PBEsol predicts that Sn3Si5 (Cmm2, #35) (constrained to the Ge3Si5 lattice) has a density of states within about 0.2 eV of the Fermi level of 0.090 states/eV per atom.

LDA predicts that Ta2WCN2 (Pm) (+2.4% biaxial strain in the (010) plane) has a density of states within about 0.2 eV of the Fermi level of 0.155 states/eV per atom.

r2SCAN gives Pt2Ni2GeSi3 (Pm, #6) ((001) biaxial strain, ε∥ = +1.6%, ε⊥ = 0) a density of states within about 0.2 eV of the Fermi level of 0.226 states/eV per atom.

PBEsol predicts that Pt3Cd3Sn2 (Pm, #6) (ε = +3% along [001], all other strain components zero) has a density of states within about 0.2 eV of the Fermi level of 0.342 states/eV per atom, an energy relative to the unstrained cell of 4.157 meV/atom and a uniaxial stress, positive in tension of 2.613 GPa.